First-principles data

Formula	Space group	Case	Method	Remark	ΔE relative to P3m1 [meV atom⁻¹]
4H-CSi	P6_3mc, #186	started as P63mc (form 2)	PET-OMat-S (machine-learned potential)	doubtful: it includes the strain energy of another functional's geometry	-780.0